DFT results

[r²SCAN+rVV10] clean Ru(0001), reaction Hf(NMe2)4 → C8H23HfN4* + H* (by C-H scission; Hf(NMe2)4 = tetrakis(dimethylamido)hafnium) at a full inhibitor layer of iodoethane (bound by EtI → C2H4* + I* + ½ H2; 2.5 per nm²), surface cell area 1.57 nm² (remark: not checked against measurements): apparent barrier (transition state vs. separated reactants) = -0.20 eV, activation barrier from the adsorbed state = 0.80 eV, shift of the transition-state energy by the inhibitor, inhibited less uninhibited surface, each at its best site = 3.37 eV, E(adsorbed products) − E(separated reactants) = -0.44 eV